r²SCAN predicts that BaRhO3 (barium rhodium oxide) (P6_3/mmc, No. 194) has an ε″ (interband, 0.5 eV) of 0.63, an ε″ (interband, 0.75 eV) of 0.18, an ε″ (interband, 1 eV) of 0.28, an ε″ (interband, 1.25 eV) of 0.23, an ε″ (interband, 1.5 eV) of 0.29 and an ε″ (interband, 2 eV) of 0.53.

HSE06 predicts that Y2VO5 (yttrium vanadium oxide) (P2_12_12_1, No. 19) has a calculated E_g^dir of 2.88 eV.

r²SCAN+rVV10 gives ordered In0.125Ga0.875Sb (F-43m, No. 216) an elastic stiffness C11 of 84.5 GPa, an elastic stiffness C12 of 38.9 GPa and an elastic stiffness C44 of 41.2 GPa.

r²SCAN+rVV10 gives C32H28N10O4S2 (P-1) a minimum H–N interatomic distance of 1.01 Å, a minimum C–H interatomic distance of 1.08 Å, a distance between nearest carbon atoms of 1.21 Å, a minimum C–N interatomic distance of 1.33 Å and a minimum O–S interatomic distance of 1.44 Å.